PBE run on aluminium arsenide (space group I-4m2), V_Al^{0}, in-plane strain: +1.5% biaxial, plane: (001), cell size: 32 atoms, μ_As at the As-rich limit finished: formation energy E_f = 3.1 eV